Computed values

crystal, space group, method, ε′(633 nm), ε_2 at 633 nm
Zn3LaGe, No. 63, r2SCAN meta-GGA, 2.8, 21